Simulation summary

crystal, case, method, remark, "core-level O 1s binding energy (from the vacuum level of the adsorbate-free surface, calibrated to one measured line) [eV]", core-level O 1s binding-energy shift (relative to the substrate's own line) [eV]
α-cristobalite SiO2(101) with 4.9 single silanols per nm², "surface O atom (bonded to Si, and to V of the adsorbate; 0.1 Å above the adsorbate-free surface's top heavy atom) beside the adsorbed product of the step O-VOCl2* + H2O → O-VOCl(OH)* + HCl (earlier: VOCl3 binds at O-H and loses Cl as HCl), coverage 0.61 per nm²", HSE06 ΔSCF on r²SCAN+rVV10 geometries, "its lab check passed, but had no case like this; the product may have lower forms", 537.59, -0.37
"hydroxylated monoclinic HfO2(-111), with 2.3 terminal OH and 2.3 bridging OH per nm²", "surface O atom (bonded to 2 Hf, and to Ta of the adsorbate; 0.6 Å below the adsorbate-free surface's top heavy atom) beside the adsorbed product of the step O-H* + Ta(NMe2)5 → O-Ta(NMe2)4* + HNMe2, coverage 0.76 per nm²", HSE06 ΔSCF on r²SCAN+rVV10 geometries, "its lab check passed, but had no case like this; the product may have lower forms", 535.09, -0.11